Calculated properties

rhombohedral GdKS<sub>2</sub> in R-3m, neutral Gd vacancy, calculated in a cell of 28 atoms / r2SCAN+SOC (remark: doubtful) / total spin magnetic moment of the cell 38.87 μ_B / maximum local spin moment 6.736 μ_B / largest single-atom μ<sub>orb</sub> (magnitude) 0.004 μ_B
alpha-As<sub>2</sub>Te<sub>3</sub>, Te-site vanadium (site 1 of 3), V doping level: 16.7% / r2SCAN+D3(BJ) (remark: doubtful: the moment doesn't fit the electron count, so bands are partly filled on this k-mesh) / total spin magnetic moment of the cell 1.972 μ_B / maximum local spin moment 1.972 μ_B
cubic Cu<sub>3</sub>N in Pm-3m, Cu-site Cr, Cr doping level: 2.08% / PBEsol (remark: doubtful: the moment doesn't fit the electron count, so bands are partly filled on this k-mesh) / total spin magnetic moment of the cell 4.625 μ_B / maximum local spin moment 2.965 μ_B
Ruddlesden-Popper Sr2TiO4 in I4/mmm, Bi substituting for Sr, 1 in 10 / r²SCAN (remark: doubtful) / total spin magnetic moment of the cell 0.124 μ_B / maximum local spin moment 0.025 μ_B
K2ZnF4 in I4/mmm, O substituting for F (6-fold site), 1 in 20 / PBEsol / total spin magnetic moment of the cell 1 μ_B / maximum local spin moment 0.644 μ_B
rhombohedral Zn<sub>3</sub>Mg<sub>2</sub>SSe<sub>4</sub> in R3m, Mg-site Bi (site 2 of 2), on 1 of 8 sublattice sites / r²SCAN / total spin magnetic moment of the cell 1 μ_B / maximum local spin moment 0.322 μ_B
Ruddlesden-Popper ZrBa<sub>2</sub>O<sub>4</sub>, Ba-site Bi, on 1 of 10 sublattice sites / SCAN+rVV10 / total spin magnetic moment of the cell 1 μ_B / maximum local spin moment 0.319 μ_B
InGa4Te7 in Pmn21, neutral Te vacancy (site 3 of 4), 24-atom cell / MS1 (remark: doubtful: the moment doesn't fit the electron count, so bands are partly filled on this k-mesh) / total spin magnetic moment of the cell 0.984 μ_B / maximum local spin moment 0.199 μ_B
NbNi3Se4 in P-43m, Pt substituting for Ni, 1 in 12 / r²SCAN (remark: doubtful: the moment doesn't fit the electron count, so bands are partly filled on this k-mesh) / total spin magnetic moment of the cell 11.64 μ_B / maximum local spin moment 0.821 μ_B
tetragonal Mg<sub>3</sub>BN<sub>3</sub> in P4/mmm, Mg-site Au (5-fold site), on 1 of 24 sublattice sites / DD-r2SCANH (remark: doubtful) / total spin magnetic moment of the cell 1 μ_B
monoclinic Zn<sub>3</sub>CdO<sub>4</sub> in P2<sub>1</sub>, neutral Cd vacancy, calculated in a cell of 32 atoms / r2SCAN+rVV10 (remark: doubtful: the moment doesn't fit the electron count, so bands are partly filled on this k-mesh) / total spin magnetic moment of the cell 1.899 μ_B / maximum local spin moment 0.370 μ_B
monoclinic Al<sub>2</sub>S<sub>2</sub>ClBr in Cm, neutral Br vacancy, calculated in a cell of 36 atoms / rMGGAC / total spin magnetic moment of the cell 1.007 μ_B / maximum local spin moment 0.247 μ_B